Calculated properties

crystal; symmetry; case; method; density of states N(E) averaged over approximately E_F ± 0.2 eV [states/eV per atom]
BiSbTe3; R3m; at 8 GPa; GGA-PBEsol; 0.514